DFT results

formula & case & functional & remark & result \\
\hline
Mo(110)-(2×1) with 0.5 ML of O in threefold hollow sites & surface O atom (bonded to 2 Mo, and to B of the adsorbate; 0.6 Å above the adsorbate-free surface's top heavy atom) beside reacted BCl3 (split into BCl2 (on Mo and O) and Cl (on Mo)), coverage 0.89 per nm² & r2SCAN+rVV10 & other products may be lower & minimum O–Mo bond length 2.15 Å; d$_{max}$(O–Mo) 2.24 Å; O(surface)-B(adsorbate) bond distance 1.32 Å \\
restructured a-Si$_{3}$N$_{4}$ with NH$_{2}$ and NH groups after adsorption of 3.4 HCl molecules per nm² & 1.16 nm² cell & r2SCAN+rVV10 & a rebuilt layer, which a real surface needn't reach; one patch of a glass that a learned potential made & vacuum level shift relative to the unmodified surface, referenced to the electrostatic potential deep in the slab 0.69 eV \\
ZnF$_{2}$(110) & reaction Zn* + 2 F* + 2 SiI4(g) → Zn vacancy + ZnI2(g) + 2 SiFI3(g) at a top Zn atom (originally bonded to 5 F), 1.65 nm² cell & r2SCAN+rVV10 & this method missed its lab check on which materials etch & net reaction energy per atom removed 1.05 eV \\
the gas-phase abstraction AlCl3 + SiCl3 → AlCl2 + SiCl4 & - & transition-state theory with Eckart tunneling on ωB97M-V//ωB97X-D3(BJ) & - & log₁₀ of the second-order rate constant (cm³ molecule⁻¹ s⁻¹) in the infinite-pressure limit at 100 °C -20.7; log₁₀ of the second-order rate constant (cm³ molecule⁻¹ s⁻¹) in the infinite-pressure limit at 200 °C -19.5; log₁₀ of the second-order rate constant (cm³ molecule⁻¹ s⁻¹) in the infinite-pressure limit at 300 °C -18.7; log₁₀ of the second-order rate constant (cm³ molecule⁻¹ s⁻¹) in the infinite-pressure limit at 400 °C -18.1 \\